Computed values

trigonal Tl2S [P31m, No. 157] was studied in r2SCAN+rVV10, where its mh (∥ ab) equals 0.91 m_0 and its c-axis hole mass mh,c equals 0.43 m_0.